Calculated properties

- (001) cubic CsO4Cl surface (space group F-43m), 4.0 Å thick film: r²SCAN mean distance to the nearest neighbour 1.759 Å, distance between the film's outermost nuclei 1.655 Å, shortest distance between two atoms 1.449 Å
- (0001) intermetallic Mn3Pt surface (space group P63/mmc), 4.0 Å thick film: PBEsol (remark: doubtful) mean distance to the nearest neighbour 2.316 Å, distance between the film's outermost nuclei 1.984 Å, shortest distance between two atoms 2.250 Å
- NbWGe2Si2 (space group Amm2), (010) surface, 7.0 Å film: PBE mean distance to the nearest neighbour 2.600 Å, distance between the film's outermost nuclei 5.331 Å, shortest distance between two atoms 2.507 Å
- (001) intermetallic AlW2 surface (space group Fmmm), 6.5 Å thick film: PBEsol mean distance to the nearest neighbour 2.656 Å, distance between the film's outermost nuclei 4.275 Å, shortest distance between two atoms 2.656 Å
- cobalt boride (CoB) (space group Cmcm), (010) surface, 3.6 Å thick film: PBEsol mean distance to the nearest neighbour 1.950 Å, distance between the film's outermost nuclei 1.928 Å, shortest distance between two atoms 1.847 Å
- iron antimonide (FeSb) (space group P63/mmc), (11-20) surface, 8.0 Å thick film: PBE mean distance to the nearest neighbour 2.560 Å, distance between the film's outermost nuclei 6.178 Å, shortest distance between two atoms 2.504 Å
- In2SeS (space group R3m), sheet, 2 layers: PBE+D3(BJ) mean distance to the nearest neighbour 2.593 Å, height between the outermost atoms 13.46 Å, mean spacing of the layers 8.187 Å
- hafnium tin oxide (HfSnO4) (space group P21/c), (010) surface, 4.8 Å thick film: r²SCAN mean distance to the nearest neighbour 1.971 Å, distance between the film's outermost nuclei 4.422 Å, shortest distance between two atoms 1.947 Å